Simulation summary

Crystal; Symmetry; System; Method; Remark; Binding energy of the complex (positive if association is favoured) [eV]
Ru; P63/mmc; Mg-O pair (Mg on Ru's site and interstitial O), 96-site supercell, 3.11 Å apart, sharing 2 host neighbours, O beside 4 Ru; r2SCAN; not checked against measurements; 0.170
Mo; Im-3m; pair of carbon and oxygen interstitials, 108-site supercell, 3.79 Å apart, sharing 1 host neighbour, C beside 6 Mo, O beside 5 Mo; PBEsol on rescaled r2SCAN geometries; "not checked against measurements; the interaction reaches far, so further shells and periodic images may matter"; 0.478